| Crystal | Symmetry | System | Functional | Remark | Result | experimental value |
|---|---|---|---|---|---|---|
| monoclinic BeCuGaSe₃ | Cm, #8 | - | r2SCAN meta-GGA | doubtful | m_h* (harmonic average over directions) 0.875 m₀ | - |
| monoclinic AgCdAlTe₃ | Cm, #8 | - | r2SCAN meta-GGA | doubtful | m_h* (harmonic average over directions) 0.641 m₀ | - |
| monoclinic Ag₄Hg₂SiGeS₆Te₂ | Pm, #6 | - | r2SCAN meta-GGA | - | m_h* (harmonic average over directions) 0.732 m₀; formation energy referenced to the Cm phases of Ag₂HgGeS₃Te and Ag₂HgSiS₃Te 0.578 meV/atom | - |
| trigonal CuI | P3̄m1, #164 | - | rVV10 | - | m_h* (harmonic average over directions) 0.614 m₀ | CuI (γ, F-43m): hole mass = 1.4 m_e |
| monoclinic ordered Sr₃As₀.₅P₁.₅ | Cm, #8 | - | DFT (PBEsol) | - | m_h* (harmonic average over directions) 0.329 m₀; formation energy referenced to the P3̄m1 phases of Sr₃P₂ and Sr₃As₂ 2.071 meV/atom | - |
| orthorhombic MgZn₄S₄Se | Imm2, #44 | - | BEEF-vdW | - | m_h* (harmonic average over directions) 0.483 m₀ | - |
| monoclinic Mg₆SeSTe₄ | Cm, #8 | - | DFT (PBEsol) | doubtful: it relaxed to a cell whose proportions differ from the given one's by over 8% | m_h* (harmonic average over directions) 0.714 m₀; formation energy referenced to the Imm2 phases of Mg₃STe₂ and Mg₃SeTe₂ 0.378 meV/atom | - |
| monoclinic Lu₂TaNbO₈ | C2, #5 | - | DFT (PBEsol) | - | m_h* (harmonic average over directions) 1.752 m₀; formation energy referenced to the C2/c phases of LuTaO₄ and LuNbO₄ 0.081 meV/atom | - |
| orthorhombic GaAl₄P₂As₃ | Imm2, #44 | - | DFT (PBEsol) | - | m_h* (harmonic average over directions) 0.265 m₀; Voigt–Reuss–Hill shear modulus 42.77 GPa; Young's modulus (Voigt–Reuss–Hill average) 108.3 GPa; VRH Poisson's ratio 0.267; H_V (empirical estimate) 6.458 GPa | - |
| K2NaLiTe2 | P-4m2 | - | TASK | doubtful | m_h* (harmonic average over directions) 1.070 m₀ | - |
| tetragonal MgPb₃S₂SeTe | I4mm, #107 | - | r2SCAN meta-GGA | - | m_h* (harmonic average over directions) 0.271 m₀ | - |
| monoclinic ordered WS₁.₅Te₀.₅ | P2/m, #10 | - | rVV10 | - | m_h* (harmonic average over directions) 0.821 m₀; Voigt–Reuss–Hill shear modulus 34.08 GPa; Young's modulus (Voigt–Reuss–Hill average) 84.27 GPa; VRH Poisson's ratio 0.236 | - |
| monoclinic Ca₂MnBr₆ | C2/m, #12 | freestanding sheet, 2L | optPBE-vdW | doubtful | m_h* (harmonic average over directions) 1.072 m₀ | - |
| monoclinic Cs₂Cu₂Cd₂Se₃S | Cm, #8 | - | r2SCAN meta-GGA | - | m_h* (harmonic average over directions) 1.296 m₀ | - |
| rhombohedral SnS₂ | R3̄m, #166 | - | PBEsol+D3(BJ) | - | m_h* (harmonic average over directions) 1.561 m₀ | - |
| monoclinic ordered GeTe₀.₅S₁.₅ | C2, #5 | - | DFT (PBEsol) | doubtful | m_h* (harmonic average over directions) 1.125 m₀ | - |
| K3LaF6 | C2/m | - | DFT (PBEsol) | doubtful | m_h* (harmonic average over directions) 5.323 m₀ | - |
| monoclinic SnPtS₃Se | Cm, #8 | - | rVV10 | - | m_h* (harmonic average over directions) 0.521 m₀; Voigt–Reuss–Hill shear modulus 23.47 GPa; Young's modulus (Voigt–Reuss–Hill average) 59.18 GPa; VRH Poisson's ratio 0.261 | - |
| Hf2PtS3Se3 | Cm | - | rVV10 | doubtful | m_h* (harmonic average over directions) 0.397 m₀ | - |
| Cd2Zn3SSe4 | C2 | - | r2SCAN+D4 | - | m_h* (harmonic average over directions) 0.284 m₀ | - |
| orthorhombic In₆Ga₆As₁₁P | Amm2, #38 | - | r2SCAN meta-GGA | - | m_h* (harmonic average over directions) 0.112 m₀; Voigt–Reuss–Hill shear modulus 25.66 GPa; Young's modulus (Voigt–Reuss–Hill average) 67.31 GPa; formation energy referenced to the Cmmm phases of InGaP₂ and InGaAs₂ 1.644 meV/atom; VRH Poisson's ratio 0.312; H_V (empirical estimate) 3.874 GPa | - |
| trigonal La₂LuScO₆ | P3m1, #156 | - | SOGGA | doubtful | m_h* (harmonic average over directions) 2.316 m₀ | - |
| monoclinic BiSBr | P2₁/m, #11 | freestanding sheet, 2L | rVV10 | - | m_h* (harmonic average over directions) 1.529 m₀ | - |
| monoclinic InGaAl₃Sb₅ | Cm, #8 | - | DFT-LDA | - | m_h* (harmonic average over directions) 0.105 m₀ | - |
| trigonal Ca₃SeTe₂ | P3̄m1, #164 | - | HSE06 hybrid DFT | - | m_h* (harmonic average over directions) 0.361 m₀ | - |
| rhombohedral SrUO₄ | - | - | r2SCAN meta-GGA | doubtful | m_h* (harmonic average over directions) 1.494 m₀ | - |
| rhombohedral ZnSiO₃ | R3c, #161 | - | DFT (PBEsol) | - | m_h* (harmonic average over directions) 1.989 m₀ | - |
| monoclinic ordered InSe₀.₇₅S₀.₂₅ | Pm, #6 | - | r2SCAN+D3(BJ) | - | m_h* (harmonic average over directions) 0.253 m₀ | - |
| Ga6Al4As3NP6 | C2 | - | DFT (PBEsol) | - | m_h* (harmonic average over directions) 0.257 m₀; formation energy referenced to the I4̄m2 phases of Ga₃Al₂N₂P₃ and Ga₃Al₂As₂P₃ 2.811 meV/atom | - |
| rhombohedral BiSbSeTe₂ | R3m, #160 | freestanding sheet, thickness 1 layer | rev-vdW-DF2 | - | m_h* (harmonic average over directions) 0.368 m₀ | - |
| Ca2AuAsO6 | C2/m | - | r2SCAN meta-GGA | - | m_h* (harmonic average over directions) 3.838 m₀ | - |
| orthorhombic HgSe | Pnma, #62 | - | mBJ | - | m_h* (harmonic average over directions) 0.731 m₀ | HgSe (zinc blende, F-43m): hole mass = 0.78 m_e |